compound & symmetry & method & wavelength of the dip in reflectivity [nm] & dip reflectivity R$_{dip}$ [%] \\
\hline
RhVSb & F-43m & r2SCAN & 740 & 38 \\
SnPd$_2$Tb$_2$ & P4/mbm & r2SCAN & 530 & 46 \\
Sn$_2$Pd$_2$Mg$_2$Sr & R-3m & r2SCAN & 460 & 24 \\
Au$_6$AgZr & C2/m & r2SCAN & 570 & 51 \\